Calculated properties

Compound  Case  Theory  Remark  Length of the new Si-Si bond in the product [Å]
Si(100)-(2×1):H with one H per dimer atom  reaction Si-H* + SiH2I2 → Si-SiH2I* + HI, 1.18 nm² cell  r2SCAN+rVV10  other bonds change too  2.34